Computed values

Ra4Nb6O13 (I4mm, No. 107) was studied in r2SCAN, where its enthalpy of formation equals -2.80 eV/atom.
Lu15Co16Ni17 (F-43m, No. 216) was studied in r2SCAN, where its enthalpy of formation equals -0.31 eV/atom.
Within r2SCAN, Al7Ta16NbO48 (Cmmm, No. 65) is found to have an enthalpy of formation of -3.03 eV/atom.
Within r2SCAN, K2Au3Te3 (P6_3/mcm, No. 193) is found to have an enthalpy of formation of -0.55 eV/atom.
Within r2SCAN, Ir4SnSb3 (R3) is found to have an enthalpy of formation of 0.00 eV/atom.
Within rev-vdW-DF2, AuSb3I12Br8Cl24 (P-1) is found to have an enthalpy of formation of -0.40 eV/atom.
Within revTPSS, hexagonal titanium diboride is found to have an enthalpy of formation of -1.15 eV/atom. When it is measured, the formation enthalpy is -328 kJ/mol (298 K, calorimetry).
Ba3La5Ga12 (P-6m2, No. 187) was studied in r²SCAN+rVV10, where its enthalpy of formation equals -0.70 eV/atom.
Within r²SCAN+U, Ni4Ta7VO24 (P1) is found to have an enthalpy of formation of -2.69 eV/atom.
Mg6NiFeO8 (Immm, No. 71) was studied in r²SCAN+U, where its enthalpy of formation equals -2.61 eV/atom.
PtBr2F2 (Pmna, No. 53) was studied in rev-vdW-DF2, where its enthalpy of formation equals -0.83 eV/atom.
MgTi2N (P-3m1) was studied in r2SCAN, where its enthalpy of formation equals -1.04 eV/atom.